Formula & Functional & Remark & Longest N–H bond in the adsorbed species [Å] \\
\hline
adsorbed Ta(HCl)(NH2)Cl on ε-TaN(10-11) (N termination) & rev-vdW-DF2 & some starts fell apart, so it may be short-lived & 1.03 \\